Formula; System; Functional; Remark; Result
In2O3 with an amorphous structure; "O atom (of a hydroxyl; neighbours In at 2.09 Å (which has 5 O), In at 2.40 Å (4 O), In at 2.49 Å (6 O); H at 0.982 Å; 0.98 Å from the defect) at interstitial H (charge -1; as a hydroxyl; nearest metals In at 2.7 Å, In at 2.8 Å, In at 2.9 Å, In at 3.0 Å and In at 3.1 Å)"; HSE06 ΔSCF on r2SCAN geometries; "a learned potential made the glass; it may ionize in a larger cell; metals trap two of the electrons, and in HSE06 such forms are almost never as stable as charge +1; without the cell's charged background, about 0.2 eV higher per unit of positive charge"; ΔBE(O 1s) relative to the O mean in the defect-free film 0.88 eV
orthorhombic Hf0.5Zr0.5O2 between TiN(111) electrodes with 5.6 more O per nm²; "O atom (bonded to 2 Zr at 2.05 to 2.10 Å and 1 Hf at 2.10 Å; 2.9 Å from the defect's centre; 3.6 Å into the orthorhombic Hf0.5Zr0.5O2 from the electrode's outer plane that the polarization points away from) at an O vacancy (1.3 Å outside the electrode's outer plane that the polarization points away from) in a stack"; LAK ΔSCF on r2SCAN geometries; "atoms' shifts narrowly missed their lab check; one small model of the interface; the oxide has a head-to-head domain wall"; ΔBE (O 1s, same atom, with defect minus without) -0.14 eV
amorphous Al2O3 with a surface OH density of 7.2 nm⁻²; O atom (bonded to C and Si, and to Al of the surface) of intact adsorbed SiMe3(OEt), surface coverage 0.90 nm⁻²; HSE06 ΔSCF on r2SCAN+rVV10 geometries; "not checked against measurements; one small patch, and a learned potential made the glass; the surface is metastable, as it has a lower form"; core-level O 1s binding-energy shift (relative to O bonded to C and Si in gaseous SiMe3(OEt)) 1.09 eV
amorphous Ga-Zn-O with Ga:Zn = 5:1; O atom (neighbours Ga at 1.85 Å (which has 4 O), Ga at 1.87 Å (5 O), Zn at 2.08 Å (4 O)), undefected host, quenched structure no. 2; HSE06 ΔSCF on r2SCAN geometries; "not checked against measurements; a learned potential made the glass"; ΔBE(O 1s) relative to the O mean in the defect-free film -0.09 eV